Calculations on the O-vacancy pair (O_C–V_C) in 4H-silicon carbide in P6_3mc (minimum-energy configuration at every charge state) with HSE06 (remark: not checked against measurements) yield a ΔE_f (q = 0) at a hydrostatic volume change ΔV/V_0 = -1.5% of -45 meV, a ΔE_f (q = 0) at a hydrostatic volume change ΔV/V_0 = +1.5% of 32 meV, a formation energy at -2% (001) biaxial strain relative to the unstrained crystal, q = 0 of -567 meV, a formation energy at +2% (001) biaxial strain relative to the unstrained crystal, q = 0 of 423 meV, a change in defect formation energy at -1% strain under uniaxial stress along [100] for charge state 0, most favorable orientation of -195 meV and a change in defect formation energy at +1% strain under uniaxial stress along [100] for charge state 0, most favorable orientation of -73 meV.